DFT results

r2SCAN+rVV10 gives AgC2S2O6F6 (P-1) a maximum spin moment within an atomic sphere of 0.48 Bohr magnetons.
r2SCAN gives Ni6HfSc5 (Immm) a n(Sc 3d) per atom summed over filled states of 1.9, an occupied Sc 3d band centre relative to EF of -2.25 eV, a n(Hf 5d) per atom summed over filled states of 3.3, an occupied Hf 5d band centre relative to EF of -2.70 eV, a n(Ni 3d) per atom summed over filled states of 8.9 and an occupied Ni 3d band centre relative to EF of -2.18 eV.
r2SCAN+U gives CoGd2BaO5 (Immm) a shear modulus μ of 65.2 GPa, a Young modulus of 169 GPa, a Poisson's ratio ν of 0.30, a density of 7.65 g/cm^3, a bulk modulus of elasticity of 137 GPa and a universal anisotropy index A^U of 0.76.
r2SCAN gives PdHg2Cs3F9 (P-3m1) a minimum palladium–fluorine bond distance d_min of 2.18 Å, a minimum mercury–fluorine bond distance d_min of 2.29 Å and a minimum cesium–fluorine bond distance d_min of 3.18 Å.
r2SCAN gives CuPd9Ti2 (P4/mmm) an unscreened Drude plasma energy of 3.78 eV, a minimum principal-axis bare plasma energy ħω_p,min of 2.56 eV, a lowest bulk plasmon energy of 8.70 eV, a plasmonic FOM (−Re ε/Im ε) at 633 nm of 0.13, a percentage of solar radiation absorbed by an opaque slab of 36 % and a T_lum (film thickness 10 nm) of 12 %.
r2SCAN gives InTi4Ge7 (I-4m2) a L* of 80, a CIE a* of -1, a CIELAB b* of 1 and a CIE 1976 a,b chroma of 2.
r2SCAN predicts that Hf6CoCl15 (Im-3m) has a cohesive energy including spin-orbit coupling of 4.65 eV atom⁻¹.
r2SCAN+rVV10 gives TiGaCs2S4 (Fddd) an effective electron mass in the a direction of 6.8 m_e, a me*[010] of 9.5 m_e and a me* along c of 20 m_e.
r2SCAN predicts that RhV3Ta4 (P4/mmm) has a Bader partial charge averaged over Ta sites of 0.18 e, a Bader partial charge averaged over V sites of 0.32 e and a Bader partial charge averaged over Rh sites of -1.68 e.
r2SCAN predicts that HfNaKO3 (C2/c) has a ΔEf of -2.74 eV atom⁻¹.
r2SCAN gives Al3Ni2MgLa2 (Cm) a n(Al 3p) per atom summed over filled states of 2.3 and an occupied Al 3p band centre relative to EF of -2.53 eV.
r2SCAN gives ScMgAg2F7 (Imm2) a linear pressure coefficient of Eg of -32.5 meV/GPa, a theoretical hydrostatic deformation potential of the gap (dE_g/dlnV) of 2.27 eV, a theoretical hydrostatic deformation potential of the lowest direct gap (dE/d ln V) of 1.89 eV and a bulk modulus of elasticity of 69.7 GPa.
r2SCAN+rVV10 gives BaTe3 (Pmm2) a real part ε1 of the complex permittivity for 633 nm light of 1.9 and an absorptive part ε2 of the complex permittivity for 633 nm light of 3.3.
r2SCAN+rVV10 gives Hf2PS2 (R-3m) a real part ε1 of the complex permittivity for 633 nm light of 1.6 and an absorptive part ε2 of the complex permittivity for 633 nm light of 16.
r2SCAN gives MgLiAs (F-43m) a ratio of bulk modulus to shear modulus of 1.24, a longitudinal sound velocity vL of 5.91 km/s, a transverse elastic wave velocity vt of 3.69 km/s, a mean sound speed of 4.06 km/s, a Debye temperature of 449 K and a minimal lattice thermal conductivity (k_min) of 1.0 W/mK.
r2SCAN predicts that VSiP (C2/m) has a volume per atom of 12.2 A^3/atom.